According to PBEsol on HSE06 geometries, Zn substituting for Y in bixbyite Y2O3 (charge +1, spin 1, on the Y site with 6 O at a mean 2.28 Å, about C2 symmetry, nucleus: O with 1 Zn at 2.17 Å and 3 Y at 2.32 to 2.38 Å, 2.94 Å from the atom with the most spin, mean of 2 alike) (remark: a lower, rearranged state exists) has an a_iso(¹⁷O) of -3.57 MHz, a ¹⁷O anisotropic HFCC A_aniso (A∥ = A_iso + 2A_aniso) of 5.08 MHz, a nuclear quadrupole coupling constant of ¹⁷O of -3.30 MHz and an atomic spin population (Voronoi partitioning) of 0.134 electrons. At the rev-vdW-DF2 level, an ordered monolayer of the carboxylic acid C19H38O2 (R-COOH → RCOO* + H*, R = octadecyl, H* on a surface anion) on pristine (10-10) surface of wurtzite ZnO (2.98 molecules per nm², 1 per cell) (remark: not checked against measurements) shows a grafting energy per molecule from the vapour onto the ungrafted surface (favourable when negative) of -3.67 eV and an area-normalized reaction energy with respect to the uncoated substrate and the vapor (negative values favorable) of -11.0 eV/nm². According to HSE06+D3(BJ), near-interface V_O, amorphous Al2O3 on 1L WSe2 (5.5 Å into the amorphous Al2O3 from interface 2, at a site bonded to 3 Al) (remark: one site in one model; includes a wider rearrangement of the stack; an unsure charge correction; a lower structure may be missing; this method missed its lab check; includes rebonding) has a 1D configuration coordinate offset ΔQ, charge states +2/0 of 18.2 amu^½ Å. According to rev-vdW-DF2, the band of the antisymmetric C-H stretch of CH3 bonded to N (the lower in wavenumber of 2 such; 2 modes per cell) at the reacting site after the step SiMe3(NMe2) → SiMe3* + NMe2* on dehydroxylated α-quartz SiO2(0001) with a siloxane-bridge termination (1.4 nm² cell) (remark: such values missed their lab check in r2SCAN+rVV10; the product may have lower forms) has an intensity-weighted band center in the harmonic approximation of 2934 cm-1. According to r2SCAN meta-GGA, an O atom (neighbours Ga at 1.81 Å (which has 4 O), Ga at 1.87 Å (3 O), Ga at 2.12 Å (5 O); 3.41 Å from the defect) at an O vacancy holding one H (charge 0; as H on metal; the missing O was bonded to 2 Ga and 2 Zn; nearest metals Zn at 1.8 Å, Ga at 1.9 Å, Ga at 2.0 Å, Zn at 2.2 Å and Ga at 3.3 Å) in non-crystalline Ga-Zn oxide of metal composition Ga:Zn = 5:1 (remark: not checked against measurements; a learned potential made the glass; it may ionize in a larger cell; this form is never the stable one in HSE06) has a ¹⁷O isotropic hyperfine coupling constant of -98.0 MHz, a smallest-magnitude principal value of the ¹⁷O hyperfine tensor of -89.0 MHz, a principal ¹⁷O hyperfine coupling constant of intermediate magnitude of -90.0 MHz and a ¹⁷O hyperfine tensor eigenvalue of greatest magnitude of -114 MHz. At the r2SCAN meta-GGA level, O-vacancy defect in an a-In-Nb-O film composition of In:Nb = 5:1 (atomic) (Fermi level at the conduction band minimum, against ½O2) (remark: a learned potential made the glass; not checked against measurements; single trapped electrons weren't searched, and may be lower in hybrids) shows a formation energy spread (1σ) over sites at charge +2 of 0.45 eV. According to B3LYP-D4/C-PCM, the first transition state of In-As bond breaking in the wet etching of InAs by aqueous OH⁻ (cluster model In(OH)2(H2O)-AsH2) (no further explicit waters, etchant at 1 mol/L, hydrolysis; at this point: In-O forms and In-As breaks) has an In–As distance to the leaving group of 3.744 Å, a magnitude of the imaginary frequency ν‡ of 55 cm-1, an indium–oxygen separation along the forming bond of 2.240 Å and an angle between the forming bond and the leaving-group bond of 59 deg. According to r²SCAN+rVV10, single H2O molecule + free-standing graphene with a 6-atom, single-hexagon pore (dissociated and chemisorbed) (remark: one such state, which may not be the lowest) has a distance between the center of mass and the sheet midplane of 0.00 Å, an in-plane radial distance r of the center of mass from the defect center of 1.48 Å, a Bader charge of the molecule's atoms together of -0.81 e, a shortest H(molecule)–C(sheet) distance of 1.09 Å, a shortest O(molecule)–C(sheet) distance of 1.47 Å and a longest O-H distance between the molecule's formerly bonded atoms of 2.507 Å. At the r²SCAN+rVV10 level, the reaction C2H5* → C2H5(g) (desorption of a radical) at a surface Al atom on otherwise clean AlAs(110) surface (a neighbouring As bears nothing, 1.36 nm² cell) shows a length of the Al-C bond before it breaks of 1.96 Å. At the HSE06 on r²SCAN geometries level, a Zn atom (bonded to 4 O; 2.58 Å from the defect) at interstitial H (charge +1; as a hydroxyl; nearest metals Zn at 2.4 Å, Zn at 2.4 Å, Zn at 2.5 Å, Zn at 2.6 Å and Zn at 2.8 Å) in non-crystalline Ga-Zn oxide of metal composition Ga:Zn = 1:5 (remark: such values missed their lab check; a learned potential made the glass; includes a lasting rearrangement of the glass) shows a C_Q(⁶⁷Zn) of -17.5 MHz. At the DFT (PBEsol) level, a 3-atom Ag cluster on Mo(110), with half a layer of O in threefold hollows (2×1) (lowest form found, unreacted with the surface) (remark: the same calculation in r2SCAN+rVV10 missed its lab check; rests on an intact structure that is metastable against reacting with the surface) shows a detachment energy of one atom to an isolated adatom of 0.33 eV. According to LAK on r²SCAN geometries, an In atom (neighbours O at 2.06, 2.08, 2.12, 2.15 and 2.49 Å; nearest metal In at 3.17 Å; 3.2 Å from the defect) at interstitial H (charge +1; as a hydroxyl; nearest metals In at 2.5 Å, In at 2.6 Å, In at 2.6 Å, In at 2.7 Å and In at 3.2 Å) in amorphous InGaZnO_x (In/Ga/Zn molar ratio 10/1/1) (remark: such values missed their lab check, which had only other elements; a learned potential made the glass) has a ¹¹⁵In NMR quadrupolar coupling parameter C_Q of -238 MHz and an EFG tensor asymmetry of 0.84. At the HSEsol level, F on O's site next to Y on Zr's site in monoclinic ZrO2 (P21/c) (in its lowest form at each charge) (remark: not checked against measurements) shows a lowest principal value of the force dipole tensor at defect charge q = 0 (positive when it dilates the crystal) of 4.6 eV, an intermediate eigenvalue of the elastic dipole tensor in charge state 0 (positive for lattice expansion) of 7.8 eV and a highest principal component of the elastic dipole tensor, P_max (charge state 0, positive for expansion of the host) of 11.4 eV. According to collision-limit rate theory on r²SCAN-D4//ωB97X-D3(BJ), the gas-phase silylation reaction ScBr3 + SiHCl3 → Sc(SiCl3)Br2 + HBr (remark: not checked against measurements; no saddle was found, and the real rate may be far lower; an atom bridges the metal and another atom in the product) has a log10 of an upper limit on the rate constant (cm³ molecule⁻¹ s⁻¹) at 100 °C in the high-pressure limit of -30.8, a log10 of an upper limit on the rate constant (cm³ molecule⁻¹ s⁻¹) at 200 °C in the high-pressure limit of -26.4, a log10 of an upper limit on the rate constant (cm³ molecule⁻¹ s⁻¹) at 300 °C in the high-pressure limit of -23.5 and a log10 of an upper limit on the rate constant (cm³ molecule⁻¹ s⁻¹) at 400 °C in the high-pressure limit of -21.5. According to binary-encounter-Bethe (BEB) theory on G0W0 levels//ωB97X-D3(BJ), gaseous HfCl4 (name: hafnium tetrachloride) (remark: not checked against measurements) has a maximum total electron ionization cross section σ_max of 17.0 Å² and an electron energy at the peak of the ionisation cross section of 70 eV. According to PBEsol on HSE06 geometries, vanadium (V, which isn't a vacancy) on Hf's site in monoclinic HfO2 (P21/c) (charge 0, spin 1/2, about C1 symmetry, nucleus: O with 1 V at 1.95 Å and 2 Hf at 2.05 to 2.06 Å, 1.95 Å from the atom with the most spin) has an a_iso(¹⁷O) of 2.64 MHz, a ¹⁷O anisotropic HFCC A_aniso (A∥ = A_iso + 2A_aniso) of -3.14 MHz, a nuclear quadrupole coupling constant of ¹⁷O of -2.23 MHz and an atomic spin population (Voronoi partitioning) of 0.005 electrons. At the r2SCAN meta-GGA level, an O atom (bonded to 2 Ga and 1 Zn; 3.39 Å from the defect) at interstitial H (charge -1; as H on metal; nearest metals Ga at 1.6 Å, Zn at 2.5 Å, Zn at 3.0 Å, Zn at 3.1 Å and Zn at 3.2 Å) in non-crystalline Ga-Zn oxide of metal composition Ga:Zn = 2:1 (remark: not checked against measurements; a learned potential made the glass; usually not the lowest form at this charge; without the cell's charged background, about 0.2 eV higher per unit of positive charge; with the core hole its sign may differ) shows an initial-state O 1s core-level shift (CLS) from the mean O binding energy in the defect-free film of -0.25 eV and an initial-state O 1s core-level shift (CLS) from the same atom's binding energy in the pristine structure of -0.03 eV. At the r2SCAN meta-GGA level, an O atom (bonded to 2 In, 1 Ga and 1 Zn; 3.16 Å from the defect) at an O vacancy with one H 2.0 Å away (charge -1; as H on metal; the missing O was bonded to 3 In; the metals nearest to the vacant site are In at 1.7 Å, In at 1.7 Å, In at 2.2 Å, Ga at 3.6 Å and Ga at 3.6 Å) in amorphous InGaZnO_x (In/Ga/Zn molar ratio 3/1/2) (remark: such values missed their lab check; a learned potential made the glass; metals trap two of the electrons, and in HSE06 such forms are almost never as stable as charge +1) shows a ¹⁷O QCC (C_Q) of 4.35 MHz and an EFG tensor asymmetry of 0.45. According to LAK on r²SCAN geometries, an O atom (bonded to 4 In at 2.14 to 2.31 Å) in non-crystalline In-Zn oxide of metal composition In:Zn = 5:1 (defect-free, quenched sample 7) (remark: such values missed their lab check; a learned potential made the glass) has a ¹⁷O QCC (C_Q) of 1.91 MHz. At the r²SCAN on HSE06 geometries level, a Pt substitutional neighboring a S substitutional in diamond cubic Si (charge -1, spin 1/2, about Cs symmetry, nucleus: Pt with 4 Si at 2.35 to 2.79 Å and 1 S at 2.40 Å, part of the defect and with the most spin) (remark: this charge is never the stable one) shows an atomic spin population (Voronoi partitioning) of 0.217 electrons. According to RPBE//r²SCAN+rVV10, the ligand transfer F* + GeCl4 → Cl* + GeFCl3, which hands Cl to a top Al atom (originally bonded to 5 F) on α-AlF3(01-12), five-coordinated site (1.92 nm² cell) (remark: not checked against measurements) has a most strongly bound state energy found, relative to the isolated reactants of 0.17 eV. At the r2SCAN meta-GGA level, a near-interfacial V_Si center in an Al2O3-on-Si(001) stack (0.2 Å into the Si from interface 1, the upper (001) face of Si against Al2O3, at a site bonded to 2 O + 2 Si) (remark: one site in one model; one charge is only metastable; includes a wider rearrangement of the stack; the carrier is trapped on other atoms nearby; its rebonding leaves an atom further out short of a bond; not converged with the cell's size; the same calculation in HSE06 missed its lab check) shows a thermodynamic charge-state transition energy (-1/-2) from the top of the silicon valence band of 1.12 eV. According to DFT (PBEsol), an adsorbed manganese cluster of 3 atoms on clean GaN(10-10) (lowest form found, unreacted with the surface) (remark: the same calculation in r2SCAN+rVV10 missed its lab check; the intact adatom is only metastable) has a binding energy per atom relative to isolated adatoms (positive = bound) of 0.26 eV and a detachment energy of one atom to an isolated adatom of 0.21 eV. According to rev-vdW-DF2, ZrBr4* + H* → ZrBr3* + HBr* on Al-terminated D0₂₃-ZrAl3(110) (remark: this method puts whole depositions too far uphill) has a surface reaction energy ΔE, each adsorbate in its own cell of 2.23 eV. According to r2SCAN meta-GGA, a Zn atom (bonded to 4 O; 3.86 Å from the defect) at an O vacancy with one H 4.0 Å away (charge -1; as H on metal; the missing O was bonded to 4 Zn; the metals nearest to the vacant site are In at 1.9 Å, Zn at 2.0 Å, Zn at 2.0 Å, Zn at 2.0 Å and In at 3.2 Å) in amorphous In-Zn oxide (In:Zn = 1:5) (remark: such values missed their lab check; a learned potential made the glass; it may ionize in a larger cell; metals trap two of the electrons, and in HSE06 such forms are almost never as stable as charge +1) has a C_Q(⁶⁷Zn) of -8.0 MHz and an EFG tensor asymmetry of 0.41. According to RPBE on rescaled r²SCAN geometries, one boron atom introduced into the amorphous WN structure (in one cell, at the most stable site, with nearby atoms N 1.45, N 1.47, N 1.48, W 2.50, W 2.69, W 2.82, W 2.92 Å away, without zero-point energy) (remark: not checked against measurements; a most stable site has a host atom moved to another place, and a lower one may have been missed; a learned potential made the glass) has a minimum solution energy over sites, per atom, relative to α-rhombohedral B of -1.39 eV. At the r²SCAN with half a core hole level, an O atom (neighbours Ga at 1.82 Å (which has 4 O), In at 2.04 Å (5 O), In at 2.26 Å (4 O); 3.21 Å from the defect) at an O vacancy (charge 0; the missing O was bonded to 2 In and 1 Ga; nearest metals In at 1.9 Å, In at 2.0 Å, Ga at 2.9 Å, Zn at 3.9 Å and Zn at 4.0 Å) in reduced-density amorphous InGaZnO4 (ρ = 5.53 g cm⁻³) (1 eV broadening, energy scale calibrated to ZnO's measured peak) (remark: such values missed their lab check; a learned potential made the glass) shows an oxygen K-edge XAS onset (0.25 Mb cross-section threshold) of 531.31 eV, a center of mass of the O K-edge XAS spectrum between 528 and 548 eV of 538.75 eV, an O K-edge XAS peak position (1st of 3 peaks) of 536.3 eV, a hν at the 2nd of 3 O K-edge absorption maxima of 538.2 eV and an energy position of peak 3 of 3 in the O K-edge absorption spectrum of 544.0 eV. According to DD-PBE0 on HSE06 geometries, Sc substituting for Al neighboring Ti substituting for Al in wurtzite AlN (charge 0, spin 1/2, about Cs symmetry, nucleus: Al with 4 N at 1.88 to 1.91 Å, 3.02 Å from the atom with the most spin) (remark: the isotropic part lacks core polarization) has a ²⁷Al Fermi contact coupling A_iso of 25.7 MHz and a ²⁷Al anisotropic hyperfine constant b (A∥ = a + 2b) of 1.12 MHz. At the transition-state theory with Eckart tunneling on ωB97M-V//ωB97X-D3(BJ) level, the gas-phase protolysis SnCl4 + H2O2 → Sn(OOH)Cl3 + HCl (remark: this method missed its lab check on rates) shows a log₁₀ reaction probability per collision (100 °C, high-pressure limit) of -13.6, a log₁₀ reaction probability per collision (200 °C, high-pressure limit) of -11.6, a log₁₀ reaction probability per collision (300 °C, high-pressure limit) of -10.3 and a log₁₀ reaction probability per collision (400 °C, high-pressure limit) of -9.4. According to PBEsol ΔSCF on r²SCAN+rVV10 geometries, a C atom (bonded to 3 H and N; one of 4 alike) of intact adsorbed SiMe2(NMe2)2 on hydroxylated (001) surface of anatase TiO2 with 4.7 terminal OH groups per nm² (coverage 0.78 per nm²) (remark: its lab check passed, but had no case like this; the real surface's full reconstruction is left out; at best metastable, as a reacted form is lower) has a BE(C 1s) relative to E_vac of the surface prior to adsorption (single-line experimental calibration) of 290.43 eV. According to LAK on r²SCAN geometries, an O atom (bonded to 1 In and 3 Ga; to 3 Ga without the defect; 2.55 Å from the defect) at an O vacancy holding two H (charge +2; as one H on metal and a hydroxyl; the missing O was bonded to 1 In and 2 Ga; nearest metals Ga at 1.8 Å, Ga at 1.9 Å, In at 2.3 Å, Ga at 3.1 Å and Ga at 3.3 Å) in non-crystalline In-Ga oxide of metal composition In:Ga = 1:5 (remark: such values missed their lab check; a learned potential made the glass) has a ¹⁷O QCC (C_Q) of 3.34 MHz. At the r²SCAN+rVV10//rev-vdW-DF2 level, the reaction Al(iPr-amd)(CH3)* → Al(CH3)* + iPr-amd* on Al/Cu-terminated θ-CuAl2(101) (iPr-amd: N,N'-diisopropylacetamidinate) (remark: the same calculation in rev-vdW-DF2 missed its lab check; the surface itself rearranges) shows an intrinsic activation energy of the surface step, from the adsorbed reactant of 1.50 eV.